Calculated properties

TiVO4 (Cmmm) (+1.2% biaxial strain in the (100) plane) was studied in DFT (PBEsol), where its net magnetic moment μ equals 0.17 μB/atom. NbSe2 (R-3m) (on the lattice of NbS2) was studied in r2SCAN+rVV10 (remark: without LO-TO splitting), where its highest Γ-point phonon frequency equals 331 1/cm. CuNiCo (#107) (-1% uniaxial strain along [110]) was studied in DFT (PBEsol), where its net magnetic moment μ equals 0.73 μB/atom. Within DFT (PBEsol), 2H-AlP (at 3 GPa) is found to have a lattice constant a of 3.820 angstrom, a c-axis length of 6.273 angstrom, a crystal density of 2.428 g/cm^3, an average nearest-neighbour interatomic distance of 2.341 angstrom, a shortest Al nearest-neighbour distance of 2.341 angstrom and a longest Al–neighbour distance in the first coordination sphere of 2.350 angstrom. When AlP (zincblende, F-43m) at ambient pressure is measured, the density is 2.401 g/cm³.